Calculations on K3NaH2O2Cl2 in Pm with r2SCAN+D3(BJ) (remark: doubtful: it includes the strain energy of another functional's geometry) yield an energy of mixing from K2HOCl and Na2HOCl in the P21/m structure of 14.02 meV/atom.